Compound, Space group, System, Method, Remark, Result
Cu3Au-type PtNi3, -, "Ta substitutional on Ni (Ta_Ni), on 1 of 24 sublattice sites", r²SCAN, -, lattice parameter along the a axis 3.643 Å; average distance from the dopant site to its 12 nearest neighbors 2.610 Å; relative change in mean atomic volume 1.682 %
MnFe3PtPd, -, "(110) slab, slab thickness of about 8 Å, indexed in the ordered cell, Mn atoms nearest the surface replaced with Cr", GGA-PBEsol, doubtful, net spin moment 0.94 μ_B/atom
Ru4Co5, I4/mmm, -, MS1, -, net spin moment 1.08 μ_B/atom
In2NP, P3m1, "S substitutional on P (S_P) (site 1 of 2), on 1 of 8 sublattice sites", HSE, -, calculated occupied-unoccupied gap 0.000 eV
Mg5Y, R32, "neutral Mg vacancy (V_Mg) (next to 10 Mg and 2 Y), 24-atom supercell", HSE, -, density of states within about 0.4 eV of the Fermi energy 0.506 states/eV per atom
In3Al2As4Sb, C2, "Zn substitutional on Al (Zn_Al) (next to 4 As), on 1 of 6 sublattice sites", HSE, doubtful: it includes the strain energy of another functional's geometry, ΔE_sub 1.15 eV
Li4CuNCl2, Immm, "(010) surface plane, 14.7 Å thick film", HSE, -, calculated band gap 0.92 eV
InGa4AsSb4, R3m, -, GGA-PBEsol, -, elastic stiffness c33 104.8 GPa; elastic stiffness c44 25.75 GPa; ν_VRH 0.268; empirical-model Hv 4.254 GPa; longitudinal sound speed in the polycrystalline material 3.998 km/s; transverse elastic wave velocity in the polycrystal 2.251 km/s
Nb15Ru, Pm-3m, "neutral Nb vacancy (V_Nb) (site 2 of 4), 32-atom supercell", HISS, -, density of states within about 0.4 eV of the Fermi energy 0.902 states/eV per atom
SnGe7Se3Te5, Pm, "P substitutional on Te (P_Te) (site 2 of 5), on 1 of 10 sublattice sites", HSE, doubtful: it includes the strain energy of another functional's geometry, ΔE_sub 0.70 eV
LaNiGe3, I4mm, -, GGA-PBEsol, -, density of states within about 0.4 eV of the Fermi energy 0.279 states/eV per atom
Hf2Sn2S5Se3, Pm, -, HSE06+D3(BJ), -, calculated maximum bandgap in the neighbourhood of the Fermi energy 1.306 eV; calculated occupied-unoccupied gap 1.306 eV
ScPd7Ga2, I4/mmm, "Li substitutional on Pd (Li_Pd) (4-fold site), 7.14% Li substitution", r²SCAN, -, lattice parameter along the a axis 4.041 Å; c 19.71 Å; average distance from the dopant site to its 4 nearest neighbors 2.589 Å; relative change in mean atomic volume 0.254 %
In2Ga4PAs5, Cm, "neutral As vacancy (V_As) (site 2 of 5), 36-atom supercell", GGA-PBEsol, doubtful, total spin magnetic moment of the cell 0.189 μ_B; maximum spin magnetic moment on a single atom 0.017 μ_B
Mg2CdN2, I4/mmm, -, PET-OMAD-S (machine-learned potential), -, lowest zone-center optical phonon frequency (negative if imaginary) 137.4 cm-1
perovskite SrFeO3, -, -, PBEsol+DMFT, -, largest long-lived d-shell local moment in the paramagnetic state 3.654 μ_B; maximum instantaneous local moment of a d shell 3.827 μ_B
Y6In2C, Fm-3m, "(111) surface plane, 16.8 Å thick film", r²SCAN, -, work function φ 3.64 eV
CsRb3C4O4, Amm2, -, HSE, -, formation energy from the elements -0.84 eV/atom
SrCaGe4O10, P1, -, GGA-PBEsol, -, atomic volume 11.7 Å³ per atom
Hf2Nb2TiC5, R-3m, -, PET-OMAD-S (machine-learned potential), -, B_0 251 GPa
Ag2Al2S2TeSe, P1, -, rMS-RPBEl, -, electron effective mass 0.19 mₑ
YWO4, C2/c, "(010) surface plane, 10.9 Å thick film", HISS, doubtful, E_vac − E_CBM 3.08 eV
CsCl-type FeSi, -, "In substitutional on Fe (In_Fe), on 1 of 16 sublattice sites", GGA-PBEsol, -, ΔE_sub 6.41 eV
TaPt7, C2/m, "neutral O in an interstitial position (O_i), 32-atom cell, Ta-rich growth conditions", GGA-PBEsol, -, defect formation enthalpy ΔH_f 1.50 eV
AgCu2, Cm, -, GGA-PBEsol, -, density of states within about 0.4 eV of the Fermi energy 0.297 states/eV per atom
GeFCl, P1, -, rVV10, -, lattice parameter along the a axis 4.447 Å; b lattice parameter 5.408 Å; c 6.021 Å
Pb2CdTe3, Immm, "(001) surface, 19.9 Å film", HISS, doubtful: it includes the strain energy of another functional's geometry, surface formation energy 0.32 J m⁻²
CeHg, Pm-3m, "(110) surface plane, 8.0 Å thick film", GGA-PBEsol, -, surface formation energy 0.89 J m⁻²
Zn2InAl2, I4/mmm, -, PET-OMat-S (machine-learned potential), -, elastic stiffness c44 14.59 GPa; ν_VRH 0.369; longitudinal sound speed in the polycrystalline material 3.841 km/s; transverse elastic wave velocity in the polycrystal 1.748 km/s; Debye characteristic temperature from elastic data 219.2 K
Ca2YCu2, P4/mbm, "Mn substitutional on Cu (Mn_Cu), on 1 of 12 sublattice sites", r²SCAN, -, ΔE_sub 0.79 eV
cubic perovskite SrSiO3, -, "neutral F in an interstitial position (F_i), 40-atom supercell, referenced to the pure elements", SevenNet-0+D3(BJ) (machine-learned potential), -, defect formation enthalpy ΔH_f 2.08 eV
Rh2Pt9Au, P4/mmm, "Ag substitutional on Rh (Ag_Rh), on 1 of 4 sublattice sites", r²SCAN, -, density of states within about 0.4 eV of the Fermi energy 1.349 states/eV per atom